Simulation summary

Calculations on the tungsten carbide W₂C₃ (space group Imm2) with GGA-PBEsol yield a theoretical band gap of 0.00 eV.
Calculations on a (101̄1)-oriented mu-Ta₆Ni₇ surface (film thickness 8.2 Å) with HSE (remark: doubtful: it includes the strain energy of another functional's geometry) yield a surface energy of 2.90 J/m².
With HSE, we obtain for a (100) slab of yttrium platinum arsenide YPt₃As (space group I4mm) (film thickness 10.0 Å) a density of states within about 0.2 eV of the Fermi level of 0.455 states/eV per atom.
Calculations on Nb substituting for Ti in TiCu2 (space group P6/mmm) (1 in 9) with r2SCAN+rVV10 yield a substitution energy of 0.15 eV.
Calculations on S substituting for As in Cs2GeAs2 (space group Ibam) (1 in 12) with MACE-MPA-0 (machine-learned potential) yield a substitution energy of -0.91 eV.
Calculations on a (101̄0)-oriented intermetallic LaIr₂PdAl₄ surface (space group R3̄m) (film thickness 6.1 Å) with BLYP (remark: doubtful: it includes the strain energy of another functional's geometry) yield a surface energy of 1.12 J/m².
Calculations on intermetallic MgLaPd (space group P6̄2m) with r2SCAN+SOC (remark: doubtful: it includes the strain energy of another functional's geometry) yield an energy of formation of -0.66 eV per atom.
With HSE, we obtain for a P(Te) center (site 5 of 6) in a sheet of Bi₂SbGaTe₆ (1/12 substitution) a theoretical gap between filled and empty levels of 0.000 eV.
Calculations on a (010)-oriented ordered Ba₀.₅Ca₀.₅O surface (space group Pnma) (film thickness 7.3 Å) with MACE-MPA-0 (machine-learned potential) yield a surface energy of 0.80 J/m².
Calculations on a (010)-oriented intermetallic Ru₃Co₂Ni₂ surface (space group Cm) (film thickness 6.4 Å) with HSE (remark: doubtful: it includes the strain energy of another functional's geometry) yield a surface energy of 2.14 J/m².
Calculations on a (100)-oriented Sr₂Zr₂Sb₂OF₂ surface (space group I4/mmm) (film thickness 8.6 Å) with SOGGA (remark: doubtful: it includes the strain energy of another functional's geometry) yield a surface energy of 1.03 J/m².
Calculations on a Pb(Mo) center in intermetallic MoPt₂ (space group Cmcm) (1/12 substitution) with r2SCAN-L yield a density of states within about 0.4 eV of the Fermi level of 0.620 states/eV per atom.
Calculations on Cd₃HgSe₃S (space group Amm2) with GGA-PBEsol yield a transverse speed of sound in a polycrystal of 1.582 km/s and an elastic Debye temperature of 175.9 K.
Calculations on a neutral Va(Al) center (next to 5 Ag, 3 Al and 4 Cu) in intermetallic Ag₂CuAl₄ (space group Imm2) (35-atom simulation cell) with r2SCAN+D4 yield a density of states within about 0.4 eV of the Fermi level of 0.321 states/eV per atom.
Calculations on a neutral Sb vacancy in Pt5SnSb (space group P4/mmm) (28-atom cell, from the pure elements) with r²SCAN yield a defect formation energy of 2.94 eV.
Calculations on a (101)-oriented intermetallic BaY₄In₅ surface (space group P4/mmm) (film thickness 11.1 Å) with HSE (remark: doubtful) yield a density of states within about 0.2 eV of the Fermi level of 0.616 states/eV per atom.
Calculations on Hf₃ZrSe₆Te₂ (space group P2/m) with HSE06+D3(BJ) yield a density of states within about 0.4 eV of the Fermi level of 0.091 states/eV per atom.
With HSE, we obtain for a (001) slab of calcium tungsten nitride Ca₂W₂N₅ (space group C2/m) (film thickness 22.8 Å) a density of states within about 0.2 eV of the Fermi level of 0.172 states/eV per atom.
Calculations on Zn2CrAl3O8 (space group R-3m) with LDA+U yield a largest spin moment on one atom of 2.967 μB.
Calculations on the magnesium hafnium titanium oxide MgHfTiO₅ (space group Cmc2₁) with GGA-PBEsol (remark: doubtful: two programs disagree under PBEsol) yield an extinction coefficient at 193 nm of 1.109.
With GGA-PBEsol, we obtain for a (001)-oriented intermetallic NiCu surface (space group I4₁/amd) (film thickness 5.2 Å) a net moment of 0.26 μB per atom.
Calculations on a neutral Ag(Ga) center in intermetallic Sr₂AgGa (space group P4/mmm) (32-atom cell, chemical potentials of the pure elements) with SOGGA11 (remark: doubtful: it includes the strain energy of another functional's geometry) yield a defect formation energy of 0.26 eV.
Calculations on a neutral Ni(Si) center (8-fold site) in cobalt nickel silicide Co₄NiSi₅ (space group P4/m) (30-atom cell, chemical potentials of the pure elements) with r²SCAN (remark: doubtful: the run may have ended in a false, metastable or unconverged electronic or spin state) yield a defect formation energy of -1.01 eV.
With rev-vdW-DF2, we obtain for Zr2AlSi2 (space group Immm) a theoretical band gap of 0.00 eV.
With r²SCAN, we obtain for the rubidium barium cadmium sulfide Rb₂BaCd₂S₄ (space group C2/m) a volume of 31.0 Å³ per atom.
With HSEsol+SOC, we obtain for a (100)-oriented slab of intermetallic Hf₅In₂ (~13 Å slab cut parallel to {211} of the cubic parent structure, with Nb occupying the outermost Hf sites) a density of states within about 0.2 eV of the Fermi level of 0.588 states/eV per atom.
With r2SCAN+rVV10, we obtain for a Sb(Te) center (site 2 of 2) in rubidium scandium telluride RbScTe₂ (space group R3m) (1/14 substitution) (remark: doubtful: it includes the strain energy of another functional's geometry) a substitution energy of 2.10 eV.
Calculations on a neutral Va(In) center (4-fold site) in indium gallium aluminum oxide In₂GaAlO₆ (space group P1) (30-atom cell, chemical potentials of the pure elements) with r2SCAN+D3(BJ) (remark: doubtful: it includes the strain energy of another functional's geometry) yield a defect formation energy of 8.32 eV.
With rSCAN, we obtain for a P(N) center (site 5 of 7) in hafnium zirconium titanium nitride Hf₃Zr₃TiN₇ (space group I4mm) (14.3% P-doped) a density of states within about 0.4 eV of the Fermi level of 0.343 states/eV per atom.
With r²SCAN, we obtain for a (0001)-oriented intermetallic Ca₂IrZn₆ surface (space group P3̄m1) (film thickness 17.9 Å) a density of states within about 0.2 eV of the Fermi level of 0.460 states/eV per atom.
With r2SCAN+rVV10, we obtain for the (101) surface of Zr4NiGa (space group P4/mcc) (4.1 Å film) a density of states within about 0.2 eV of the Fermi level of 0.953 states/eV per atom.
With r²SCAN, we obtain for Pb substituting for Cu in CaCu2O3 (space group Pmmn) (1 in 16) (remark: doubtful: the k-mesh, or the interpolation on it, may be too coarse) a lattice constant a of 4.110 Å, a lattice constant b of 10.26 Å and a lattice constant c of 3.557 Å.